orthorhombic O9 Pb3 Ti2 Zr1 [Cmmm, No. 65] | revPBE (remark: doubtful) | effective mass of electrons: 0.75 m_0
hexagonal Li1 Sn1 Sr1 [P63/mmc, No. 194], +1.5% (0001) biaxial strain, out-of-plane dimension fixed | PBEsol | energy difference ΔE with respect to the unstrained lattice: 3.037 meV atom⁻¹ | mean biaxial stress (tension positive): 1.305 GPa